Simulation summary

[CoBr(H2O)5]⁺(aq) (octahedral coordination, spin quartet) was studied in ωB97M-V/SMD//B3LYP-D4 with no outer waters, where its Co–Br Wiberg BO equals 0.29, its lowest Wiberg index between cobalt and an aqua ligand equals 0.14 and its largest Co–water Wiberg bond order equals 0.15.